Calculated properties

With ωB97M-V//ωB97X-D3(BJ), we obtain for the encounter complex in the gas-phase silyl-transfer reaction between MoI4 and SiHCl3 yielding Mo(SiCl3)I3 and HI (triplet electronic state) (remark: not checked against measurements) a ΔH(298 K) relative to separated reactants of -10.9 kJ mol⁻¹. Calculations on an O atom (bonded to C and Al, and to Mg of the surface) of intact adsorbed AlMe2(OiPr) on clean MgO(100) surface (adsorbate coverage of 0.71 per nm²) with HSE06 ΔSCF on r2SCAN+rVV10 geometries (remark: not checked against measurements) yield a BE(O 1s) − BE(O 1s of O bonded to C and Al in AlMe2(OiPr) gas) of -1.20 eV. Calculations on a wurtzite Al0.86Sc0.14N(0001) capacitor with shorted WSi2(110) electrodes (8 cation planes thick, ordered alloy with zigzag chains of the rarer cation, tetragonal WSi2 strained to fit the film, abrupt single-domain model, planes counted from the interface that the polarization points away from) with r2SCAN+rVV10 (remark: not checked against measurements; the electrode is strained by up to 7.7%; an electrode reconstructed) yield a mean QTAIM charge of the cations in cation plane 7 of 2.32 e and a mean QTAIM charge of the cations in cation plane 8 of 2.19 e. With r2SCAN+rVV10, we obtain for a shorted capacitor of polar (Pca21) Hf0.5Zr0.5O2 (001) on Ti-ended TiN(111) and under Pd(111) (8 cation planes thick, ordered alloy, rock-salt TiN and fcc Pd strained to fit the film, abrupt single-domain model, polarization counted from cubic fluorite, polarized toward the top interface) (remark: the same calculation in HSE06 missed its lab check; the top electrode is strained by up to 5.4%) an electron Schottky barrier height with polarization pointing away from the interface of 1.23 eV, an electron barrier Φe at the interface with positive bound polarization charge of 3.41 eV, a depth of the valence-band maximum below the electrode Fermi level (P away from the interface) of 3.46 eV and a hole barrier height for polarization directed toward the interface of 1.28 eV. With CCSD(T)//ωB97X-D3(BJ), we obtain for the gas-phase conversion of TiBr4 to Ti(CH3S)Br3 via protonolysis by CH3SH with release of HBr (remark: the same calculation in ωB97M-V missed its lab check on activation energies; its basis overbinds saddles with such heavy atoms, so the barrier is probably too low) a singlet TS enthalpy relative to isolated reactants (T = 298 K) of 78.2 kJ mol⁻¹. With PBEsol on rescaled r2SCAN geometries, we obtain for a free-standing 1.27 nm thick (110) film of TiAl (P4/mmm) (indices of the four-atom cell, 9 atomic layers, both faces Al-terminated, 300 K, current along [001]) (remark: not checked against measurements; a lower magnetic state may have been missed) a width-normalized ballistic conductance of 8.68 G₀/nm, a Sharvin conductance per unit cross section GSh/A of 0.535 ×10¹⁵ S/m², a (G_bal/A)/(G_bal/A)_bulk of 0.721 and a σ/σ_bulk in the constant relaxation time approximation with τ = τ_bulk of 0.582. With r²SCAN, we obtain for an H atom (neighbours Zn at 1.69 Å (which has 4 O), Ga at 1.88 Å (4 O); nearest O at 2.47 and 2.49 Å) at interstitial H (charge -1; as H on metal; nearest metals Zn at 1.7 Å, Ga at 1.9 Å, Zn at 2.4 Å, Ga at 2.5 Å and In at 3.4 Å) in amorphous In-Ga-Zn oxide (In:Ga:Zn = 1:2:1) (remark: such values missed their lab check, which had only other elements; a learned potential made the glass; usually not the lowest form at this charge) a ²H NMR quadrupolar coupling parameter C_Q of -0.038 MHz and an EFG tensor asymmetry of 0.89. Calculations on a nearest-neighbor Si(i)–As(Si) pair in diamond cubic Si (spin magnetic moments of 1 and 0 μB in charge states +2 and +1, respectively, metastable in charge state +1) with DD-r2SCAN (remark: one charge is never the lowest (negative U); it has rearranged away from the named sites; the pair isn't bound at some charges; such values missed their lab check) yield a vertical emission energy for recombination of a conduction band electron with the defect in charge state +2 of 0.59 eV, a vertical optical transition energy for electron ionization at q = +1 of 1.08 eV, a vertical PL energy, valence band hole captured by the defect at q = +1 of 0.07 eV and a vertical optical ionization energy, hole to the valence band, initial charge state +2 of 0.55 eV. Calculations on a Zn atom (bonded to 5 O; 3.54 Å from the defect) at interstitial H (charge +1; as a hydroxyl; nearest metals Zn at 2.4 Å, Zn at 2.5 Å, Zn at 2.5 Å, Zn at 2.6 Å and Zn at 2.8 Å) in a-Ga-Zn-O (cation ratio Ga:Zn = 1:5) with LAK on r2SCAN geometries (remark: such values missed their lab check; a learned potential made the glass; includes a lasting rearrangement of the glass; the sign means little, as η is near 1) yield a ⁶⁷Zn C_Q of 14.9 MHz. Calculations on wurtzite GaN with Zn on 25% of the cation sites and Ge on 25% of the cation sites (stress-free, one quasi-random Ga24Zn12Ge12N48 cell, single domain) with r2SCAN+rVV10 (remark: this method missed its lab check) yield a piezoelectric coefficient d33 of 2.6 pm/V, a piezoelectric coefficient d31 of -1.4 pm/V, a piezoelectric coefficient d15 of -3.3 pm/V and a d33,f of a substrate-clamped film along the c axis of 1.84 pm/V. With PBEsol on rescaled r2SCAN geometries, we obtain for an additional O atom in a-Ti38B25N37 (averaged over cells, most stable site half occupied in equilibrium with ideal triplet O2 gas) (remark: not checked against measurements; a cell of the glass isn't fully settled; a most stable site has a host atom moved to another place, and a lower one may have been missed; a site's energy may be too low, if the glass itself settled; a learned potential made the glass) a log₁₀ P (gas pressure P in bar) at 25 °C of -144.2, a log₁₀ P (gas pressure P in bar) at 100 °C of -113.3 and a log₁₀ P (gas pressure P in bar) at 400 °C of -58.7. Calculations on a nearest-neighbor Ca(Hf)–C(O) pair in monoclinic HfO2 (P21/c, monoclinic) (charge -1, spin 1/2, on the O site with 3 Hf at a mean 2.08 Å, about C1 symmetry, nucleus: Hf with 7 O at 2.04 to 2.23 Å, 3.11 Å from the atom with the most spin) with HSE (remark: the isotropic part lacks core polarization) yield an isotropic hyperfine coupling constant of ¹⁷⁷Hf of 24.8 MHz and an axial part (A∥ − A_iso)/2 of the ¹⁷⁷Hf hyperfine tensor of 1.72 MHz. With r2SCAN on HSE06 geometries, we obtain for a nearest-neighbor O(C)–C(Si) pair in 4H-SiC (4H polytype, charge +1, spin 1/2, on the hexagonal site of C and the quasi-cubic site of Si, about Cs symmetry, nucleus: Si with 4 C at 1.87 to 1.91 Å, 2.67 Å from the atom with the most spin, mean of 2 alike) a Voronoi spin population of the atom of 0.037 electrons. Calculations on interstitial H near the SiO2/Al0.25Ga0.75N interfaces on both polar faces (1.5 Å on the a-SiO2 side of interface 1, Al0.25Ga0.75N(0001) metal face, +1 state bonded to 1 O, -1 state bonded to 1 Ga) with HSE (remark: one site in one model) yield a net spin polarization N↑ − N↓ in charge state -1 of 0.00 Bohr magnetons, a shortest bond length of the H atom, to Ga, charge state -1 of 1.535 Å and an IAO partial charge on H (charge state -1) of -0.09 e. With r2SCAN with semicore states, we obtain for a Ga atom (bonded to 4 O at 1.81 to 1.86 Å) (the higher in coupling of 2 such) in amorphous Ga-Zn oxide (Ga:Zn = 5:1) (defect-free, quenched sample 6) (remark: such values missed their lab check; a learned potential made the glass; the sign means little, as η is near 1) a C_Q (e²qQ/h) of ⁷¹Ga of 16.1 MHz. With r²SCAN, we obtain for a nearest-neighbor V(O)–S(O) pair in β-Ga2O3 (at O sites with 3 Ga neighbors (average 1.91 Å) and 3 Ga neighbors (average 1.91 Å), spin moment 0 μB in the +2 charge state and 1 μB in the +1 charge state, with the +2 charge state in a metastable structure) (remark: one charge is never the lowest (negative U); one vibration describes it poorly; the host also self-traps holes; such values missed their lab check) an emission linewidth at 0 K for hole capture by the +1 charge state of 0.45 eV.